clean Mo(110), gain peak (mostly the C-O stretch of O bonded to C and two Mo; the higher in wavenumber of 2 such) in the infrared difference spectrum (after less before, reacting groups only, field normal to the surface, 20 cm-1 line width) of the step W(CO)6 → W(CO)5* + CO*, A_cell = 1.1 nm² by r2SCAN+rVV10 (remark: such values missed their lab check in r2SCAN+rVV10; the product may have lower forms) -> harmonic wavenumber 1371 cm-1
bare Rh(111), band of the symmetric Rh-O stretch of OH bonded to three Rh (one mode per cell) at the reacting site after the step H2O → OH* + H* (H2O dissociates at a bond to H), 1.0 nm² cell by rev-vdW-DF2 (remark: such values missed their lab check in r2SCAN+rVV10; the product may have lower forms) -> harmonic wavenumber 411 cm-1
clean Ir(111), band of the C-H stretch of CH3 bonded to N (the higher in wavenumber of 2 such; 2 modes per cell) at the reacting site after the step SiMe3* → SiMe2* + Me* (earlier: SiMe3(NMe2) dissociates at its bond to NMe2), A_cell = 1.0 nm² by DFT (PBEsol) (remark: such values missed their lab check in r2SCAN+rVV10; the product may have lower forms) -> harmonic wavenumber (intensity-weighted mean) 2935 cm-1
Ge(100)-(2×1), with one SH and one H on each dimer, and every SH on the same side of the row, band of the Hf-N stretch of N bonded to two C and Hf (mixed with the rock of CH3 bonded to N; symmetric N-C stretch of CH3 bonded to N; 2 modes per cell) at the reacting site after the step S-H* + Hf(NMe2)4 → S-Hf(NMe2)3* + HNMe2, 1.3 nm² cell by DFT (PBEsol) (remark: the product may have lower forms) -> harmonic wavenumber (intensity-weighted mean) 528 cm-1